First-principles data

Q: What does PBEsol give for In substituting for Pt (site 3 of 4) in a sheet of Pt4S3Se5 (on 1 of 12 sublattice sites) (remark: doubtful)?
A: The electron work function is 5.57 eV.

Task: estimate the r2SCAN+SOC result for the (010) face of InMg2Ba6 (Fmmm, no. 69) (14.9 Å thin film).
Answer: electron work function 2.42 eV

Task: estimate the PET-OMat-S (machine-learned potential) result for the (100) face of AlScGe (Cmcm, no. 63) (5.9 Å thin film).
Answer: surface formation energy 1.17 J m⁻²

Q: What does r2SCAN give for a neutral Pt monovacancy in NiPt2Ti3Si3 (Imm2, no. 44) (36-atom simulation cell)?
A: The mean radial displacement of the defect's first coordination shell (positive outward) is -0.136 angstrom and the greatest distance moved by any host atom is 0.329 angstrom.

Q: What does HSE12 give for neutral antisite Al on the W sublattice in WMnAl2O8 (Cmmm, no. 65) (48-atom simulation cell)?
A: The computed widest gap in the density of states around E_F is 0.765 eV, the computed E_LUMO − E_HOMO is 0.384 eV, the M_tot per cell is 9 μ_B and the maximum local spin moment is 3.002 μ_B.

Q: What does HSE06 give for Mg2Ge2PSb3 (C2, no. 5)?
A: The formation energy per atom is -0.18 eV atom⁻¹.

Task: estimate the PBEsol result for the (010) face of AuAgK2S2 (C2/m, no. 12) (12.6 Å thin film).
Answer: computed energy band gap 2.02 eV

Q: What does HSE06+D3 give for GaAl3In2Se6 (Cm, no. 8)?
A: The cell volume per atom is 27.1 A^3/atom.

Task: estimate the HSE06 result for the (11-20) face of MoTi3C3N (R3m, no. 160) (4.5 Å thin film).
Answer: computed energy band gap 0.00 eV

Task: estimate the WC result for NbTaCd2O7 (Cm, no. 8).
Answer: electron effective mass 0.72 m_0

Task: estimate the r2SCAN result for Mg5S3Te2 (Immm, no. 71) (remark: doubtful).
Answer: electron effective mass 0.29 m_0

Q: What does optB86b-vdW give for the (11-20) face of Ir3Ru (R-3m, no. 166) (8.1 Å thin film)?
A: The electron work function is 4.98 eV.

Q: What does r2SCAN give for Zn substituting for Si in beta-Si3N4 (on 1 of 12 sublattice sites) (remark: doubtful: the moment doesn't fit the electron count, so bands are partly filled on this k-mesh)?
A: The computed widest gap in the density of states around E_F is 4.148 eV and the computed E_LUMO − E_HOMO is 0.000 eV.
As measured, undoped Si3N4 (amorphous) has a band gap of 5.0 eV (approximate value).

Task: estimate the r2SCAN result for a neutral Sr vacancy in SrRu2BGe2 (P4/mmm) (24-atom cell, from the pure elements).
Answer: ΔE_f 2.51 eV

Task: estimate the r2SCAN result for the (100) face of Ga2ZrSc2 (P4/mbm, no. 127) (11.4 Å thin film).
Answer: electron work function 3.61 eV

Task: estimate the BLYP result for CoTi4 (I4/m, no. 87).
Answer: electronic density of states near the Fermi level (within about 0.2 eV) 1.346 states/eV per atom

Task: estimate the PBEsol result for the (110) surface of Ta4W5Mo (P4/mmm) (4.5 Å film).
Answer: electronic density of states near the Fermi level (within about 0.2 eV) 1.353 states/eV per atom

Task: estimate the PBEsol result for neutral antisite vanadium on the Ag sublattice in VAgK2S4 (C2/c, no. 15) (pure-element reservoirs, 32-atom supercell) (remark: doubtful: it relaxed to a cell whose proportions differ from the given one's by over 8%).
Answer: ΔE_f -1.30 eV

Task: estimate the HISS result for the (11-20) face of Al3In2P3Sb2 (R3m, no. 160) (4.2 Å thin film).
Answer: computed minimum direct band gap 2.593 eV

Task: estimate the WC result for BeMnSe2 (P-4m2, no. 115).
Answer: computed energy band gap 0.26 eV

Task: estimate the r2SCAN result for Al substituting for Zn in Zn3PbS4 (P-43m, no. 215) (on 1 of 12 sublattice sites).
Answer: computed widest gap in the density of states around E_F 0.999 eV and computed E_LUMO − E_HOMO 0.000 eV

Task: estimate the HSE06+D3(BJ) result for VSb3Se8 (R-3m, no. 166) (remark: doubtful: it includes the strain energy of another functional's geometry).
Answer: formation energy per atom -0.36 eV atom⁻¹

Q: What does LDA give for the (001) surface of RuN2 (Pnnm) (6.7 Å film) (remark: doubtful: it includes the strain energy of another functional's geometry)?
A: The surface formation energy is 1.97 J m⁻².

Task: estimate the PBEsol result for the (100) surface of Cs2GeI4 (I4/mmm) (14.5 Å film).
Answer: VBM depth below vacuum 4.68 eV

Task: estimate the SOGGA result for a neutral Sn vacancy in CdSnBi2 (I-42d) (32-atom cell, from the pure elements) (remark: doubtful: it includes the strain energy of another functional's geometry).
Answer: ΔE_f 1.53 eV

Q: What does optB88-vdW give for the (110) face of SnRhZrLi (F-43m, no. 216) (4.5 Å thin film) (remark: doubtful: the gap is so narrow that the bands may be crossed or inverted)?
A: The computed energy band gap is 0.11 eV.

Q: What does r2SCAN+D3(BJ) give for an ultrathin sheet of PtSn4S10 (C2/m, no. 12) (1 layer thick)?
A: The formation energy per atom is -0.50 eV atom⁻¹.

Q: What does r2SCAN give for the (010) face of InAuPd4 (C2/m, no. 12) (7.8 Å thin film)?
A: The avg. NN distance r_NN is 2.769 angstrom, the geometric slab thickness excluding atomic radii is 5.857 angstrom and the shortest interatomic distance is 2.753 angstrom.

Q: What does LDA give for a sheet of DySI (Pmmn) (2 layers) (remark: not the ground state)?
A: The maximum local spin moment is 5.031 μ_B.

Q: What does PBEsol give for a neutral In vacancy (next to 4 In and 8 Sc) in Sc2In3 (P4/m) (30-atom cell)?
A: The electronic density of states near the Fermi level (within about 0.4 eV) is 0.765 states/eV per atom.

Task: estimate the HSE06 result for RuWV4 (Cmmm, no. 65).
Answer: computed energy band gap 0.00 eV

Task: estimate the MACE-MPA-0+D3(BJ) (machine-learned potential) result for P substituting for O (5-fold site) in Mg6ZrO8 (Fm-3m) (1 in 32).
Answer: substitutional energy 6.87 eV